Calculated properties

We ran r2SCAN on HSE06 geometries on a silicon–carbon divacancy in 4H-SiC (4H polytype, charge -3, spin 1/2, on the hexagonal site of C and the quasi-cubic site of Si, about Cs symmetry, nucleus: C with 4 Si at 1.87 to 1.91 Å, 1.87 Å from the atom with the most spin) (remark: in a test radical the isotropic part was over 25% off the all-electron value) and found that its A_iso(¹³C) is 13.0 MHz and its ¹³C anisotropic hyperfine parameter b (A∥ = a + 2b) is 3.30 MHz. When the B–vacancy pair in C (Fd3̄m) (charge -1, spin 1, about C3v symmetry, nucleus: C with 4 C at 1.50 to 1.55 Å, 1.5 Å from the atom with the most spin, mean of 6 alike) is calculated with DD-PBE0 on HSE06 geometries, the A_iso(¹³C) is -6.32 MHz, the ¹³C anisotropic hyperfine parameter b (A∥ = a + 2b) is 1.08 MHz and the Voronoi spin population of the atom is 0.004 electrons.